Computed values

According to r2SCAN+U, RuWO4 in P21212 has a net magnetic moment μ of 0.00 Bohr magnetons per atom.